formula; space group; case; method; remark; result; experiment
orthorhombic LaFeIrSi2; F222; F222 ordering; PET-OMat-S (machine-learned potential); -; "transverse speed of sound in a polycrystal 3.151 km/s; elastic Debye temperature 403.1 K"; -
tetragonal Ta2CrZn; P4/mmm; -; MACE-MPA-0 (machine-learned potential); -; "elastic constant C44 69.63 GPa; Poisson's ratio (Hill average) 0.352; longitudinal speed of sound in a polycrystal 3.882 km/s; transverse speed of sound in a polycrystal 1.855 km/s; elastic Debye temperature 250.3 K"; -
tetragonal Sb2CrO2S3; I4/mmm; magnetic ordering: ferromagnetic; DFT (PBEsol); -; "density of states within about 0.4 eV of the Fermi level 0.466 states/eV per atom; spin polarisation near the Fermi level 31.03 %; largest spin moment on one atom 2.642 μB"; -
monoclinic FeAu2Ag6; C2/m; -; DFT (PBEsol); -; "density 12.46 g/cm³; mean distance to the nearest neighbour 2.780 Å; lattice constant a 12.38 Å; lattice constant b 3.967 Å; lattice constant c 6.299 Å; β of the conventional cell 109.1 °"; -
monoclinic SnTa2TiO8; P2/m; at 7.5 GPa; MS-PBEl; -; "density of states within about 0.4 eV of the Fermi level 0.265 states/eV per atom; spin polarisation near the Fermi level 43.85 %; largest spin moment on one atom 0.736 μB"; -
rhombohedral Ni3AgCu2Al2; R3m; -; hybrid DFT (HSE06); doubtful: it includes the strain energy of another functional's geometry; formation energy -0.18 eV per atom; -
rhombohedral Ba6Ni5O15; R32; biaxially strained by -1% in the (10-10) plane; DFT (r2SCAN); -; volume 13.8 Å³ per atom; -
hexagonal Al3Y3AgCuHg; P-6; -; WC; -; density of states within about 0.2 eV of the Fermi level 0.493 states/eV per atom; -
orthorhombic Pb3YTe4; Cmmm; -; hybrid DFT (HSE06); -; formation energy -0.70 eV per atom; -
ilmenite NiTiO3; R-3; R-3 ordering, 25% unlike pairs; PBEsol+U; -; largest spin moment on one atom 1.701 μB; NiTiO3 (trigonal, R-3): ordered moment = 2.2 μB (for Ni, 4.2 K)
hexagonal Ti4PbC2Se; P-6m2; constrained to the Zr4PbC2Se lattice; TM; -; density of states within about 0.2 eV of the Fermi level 0.565 states/eV per atom; -
monoclinic BeSnPSb; Cc; -; DFT (r2SCAN); -; bulk modulus 64 GPa; -